Simulation summary

| Formula | Symmetry | Theory | Remark | Formation energy [eV/atom] |
|---|---|---|---|---|
| ordered Mg0.25Cd0.5Hg0.25S | I-42m, #121 | vdW-DF3-opt2 | - | -0.80 |
| MgPt4PdSb | P4/mmm, #123 | PBEsol | - | -0.46 |
| AlGaNAs | Pmm2, #25 | SCAN | doubtful: it includes the strain energy of another functional's geometry | -0.45 |
| Mg2CdSn3O6 | Cm, #8 | HSE06 | - | -1.67 |
| TiRu2Al | P4/mmm | optB88-vdW | doubtful: it includes the strain energy of another functional's geometry | -0.75 |
| RuCo5 | P-62m | r2SCAN+rVV10 | - | 0.10 |
| Sn2Si5C4Ge3 | R3m | TM | doubtful: it includes the strain energy of another functional's geometry | 0.31 |
| BaTa2O6 (barium metatantalate) | C2/m, #12 | r2SCAN | - | -3.24 |